First-principles data

## cubic In₂O₃, Fe incorporated on the In sublattice (Fe_In), charge +2, spin 3/2, on the In site with 6 O at a mean 2.18 Å, about S6 symmetry, nucleus: In with 6 O at 2.10 to 2.33 Å, 3.33 Å from the atom with the most spin, mean of 6 alike
DFT-HSE06 results
remark: the isotropic part lacks core polarization
principal ¹¹⁵In hyperfine value (smallest in size): 16.9 MHz
principal ¹¹⁵In hyperfine value (middle in size): 17.0 MHz
principal ¹¹⁵In hyperfine value (largest in size): 22.2 MHz

## InGaZnO₄ [P2/m], Mn incorporated on the Ga sublattice (Mn_Ga), Ga and Zn ordered in rows, charge +2, spin 1, about Cs symmetry, nucleus: In with 6 O at 2.15 to 2.34 Å, 3.61 Å from the atom with the most spin
DFT-HSE06 results
remark: the isotropic part lacks core polarization
principal ¹¹⁵In hyperfine value (smallest in size): 3.37 MHz
principal ¹¹⁵In hyperfine value (middle in size): 3.60 MHz
principal ¹¹⁵In hyperfine value (largest in size): 7.61 MHz